Calculations on MoVN2 (P-6m2, #187) (+1% biaxial strain in the (0001) plane) with PBEsol (remark: without LO-TO splitting) yield a maximum zone-center phonon frequency (no LO-TO splitting) of 633 cm⁻¹.

With rev-vdW-DF2, we obtain for VInP2Cl2 (Pm, #6) (+1% biaxial strain in the (100) plane) a distance from Cl to its farthest first-shell neighbor of 2.541 Å and a strain component in the direction normal to (100) of -1.377 %.

Calculations on Sn2NbScF6 (Amm2, #38) with LDA yield a theoretical band gap of 0.00 eV.

With MACE-MPA-0 (machine-learned potential), we obtain for Ga2AlSb3 (Imm2) (+3% uniaxial strain along [100]) a strain-induced change in total energy of 5.538 meV per atom and a tension-positive uniaxial stress of 1.959 GPa.